Computed values

SrEuTcH6 in F-43m, no. 216 / r2SCAN shifted to the HSE06 gap / photovoltaic efficiency limit of a 0.5 μm film from direct optical transitions 24.1 %